| formula | space group | system | method | computed VBM–CBM gap [eV] | lab value |
|---|---|---|---|---|---|
| RuMoNbC | P-6m2, No. 187 | - | optB88-vdW | 0.00 | - |
| Sr3Se2Te | P-3m1, No. 164 | - | DFT (LDA) | 1.50 | - |
| KMg4As3 | R-3m | on the lattice of KMg4Sb3 | DFT-HSE06 | 0.86 | - |
| ZnNaKO2 | C2/c, No. 15 | - | DFT-HSE06 | 3.40 | - |
| GaCu2Ti | P6_3/mmc, No. 194 | - | DFT-PBEsol | 0.00 | - |
| γ-MoC | P-6m2 | +3% biaxial strain in the (10-10) plane | DFT (LDA) | 0.00 | unstrained MoC (phase not stated): band gap = 0 eV (a metal, no gap) |
| GaCuZnIr | F-43m, No. 216 | - | DFT-HSE06 | 0.00 | - |
| LaZnAsN | R3m | - | DFT-r2SCAN | 0.00 | - |
| MgSc2Ba | Fm-3m, No. 225 | - | AM05+SOC | 0.00 | - |
| Al3PtMoTi | Amm2, No. 38 | - | DFT-r2SCAN | 0.00 | - |
| AlSc2N3 | P-3m1, No. 164 | +1.6% biaxial strain in the (0001) plane | DFT-HSE06 | 1.41 | - |
| In5N2P2Sb | R3m | - | AM05 | 0.00 | - |